Within r2SCAN, a Ga atom (bonded to 4 O; 3.87 Å from the defect) at an O vacancy holding two H (charge +2; as one H on metal and a hydroxyl; the missing O was bonded to 1 In, 1 Ga and 2 Zn; nearest metals Ga at 1.8 Å, In at 2.1 Å, Zn at 2.4 Å, Zn at 2.5 Å and In at 3.5 Å) in melt-quenched amorphous InGaZnO4 (quench rate 270 K/ps) (remark: such values missed their lab check; a learned potential made the glass) is found to have a nuclear quadrupole coupling constant C_Q of ⁷¹Ga of 10.6 MHz and an EFG asymmetry parameter η of 0.73.